{"formula": "monoclinic zirconia", "case": "C_{i} defect, net spin 0 μB at charge +2 and 1 μB at charge +1", "xc": "DFT-HSE06", "remark": "one charge is never the lowest (negative U)", "ε(2+/1+) − Ev [eV]": 3.71, "Ec − ε(2+/1+) [eV]": 1.58}
{"formula": "initially bare tetragonal SrTiO3(001), TiO2-ended, after replacing 0.8 O per nm² by 2 Cl each", "case": "reaction O(surface) + 2 HCl(g) → 2 Cl(surface) + H2O(g), 1.21 nm² cell", "xc": "rev-vdW-DF2//r²SCAN+rVV10", "remark": "not checked against measurements", "cumulative average reaction energy up to this coverage, starting from zero [eV]": -1.89}
{"formula": "a-InGaZnO (In:Ga:Zn = 1:2:1)", "case": "In atom (bonded to 6 O at 2.07 to 2.38 Å), defect-free, quenched sample 5", "xc": "HSE06 on r²SCAN geometries", "remark": "such values missed their lab check, which had only other elements; a learned potential made the glass", "C_Q(¹¹⁵In) [MHz]": 268}
{"formula": "gas-phase protolysis MoO2(acac)2 + HCl → MoO2(acac)Cl + Hacac", "case": "Hacac: acetylacetone (enol), acac: acetylacetonate", "xc": "transition-state theory with Eckart tunneling on PBE0-D3(BJ)//ωB97X-D3(BJ)", "remark": "the same calculation in ωB97M-V missed its lab check on rates", "log₁₀ of the second-order rate constant (cm³ molecule⁻¹ s⁻¹) in the infinite-pressure limit at 100 °C": -17.6, "log₁₀ of the second-order rate constant (cm³ molecule⁻¹ s⁻¹) in the infinite-pressure limit at 200 °C": -16.7, "log₁₀ of the second-order rate constant (cm³ molecule⁻¹ s⁻¹) in the infinite-pressure limit at 300 °C": -16.0, "log₁₀ of the second-order rate constant (cm³ molecule⁻¹ s⁻¹) in the infinite-pressure limit at 400 °C": -15.6}
{"formula": "α-alumina", "sg": "R-3c, no. 167", "case": "Mg_{Al} defect, net spin 2 μB at charge +1 and 1 μB at charge 0", "xc": "HISS", "remark": "from an extrapolated curve; such barriers missed their lab check, and real ones can be far lower", "ΔEb for h⁺ capture (Marcus), initial charge state 0 [eV]": 0.13}
{"formula": "H-covered Ge(100)-p(2×1) with all dimers doubly occupied (one H per dimer Ge)", "case": "Si atom (in SiH3; bonded to 3 H, and to Ge of the surface) of the adsorbed product of the step Ge-H* + SiH3(NiPr2) → Ge-SiH3* + HNiPr2, coverage 0.78 per nm²", "xc": "r²SCAN+rVV10", "remark": "the product may have lower forms", "shortest Si–H bond length [Å]": 1.48, "longest Si–H bond [Å]": 1.49, "Si–Ge bond length to the surface [Å]": 2.37, "z coordinate relative to the highest non-hydrogen atom of the slab without adsorbate [Å]": 2.2}
{"formula": "diffusion of the F interstitial or interstitialcy along the Σ7 (21-30) twin boundary in WC-type TaN", "xc": "RPBE", "remark": "not checked against measurements", "point-defect segregation energy from bulk TaN (negative if exothermic) [eV]": -3.94}
{"formula": "4-atom gold cluster supported on monolayer SnS2 in the 1T phase", "case": "unreacted with the surface", "xc": "r²SCAN+rVV10", "remark": "this method missed its lab check", "total energy difference, heaped or upright configuration minus flat-lying configuration [eV]": -0.86}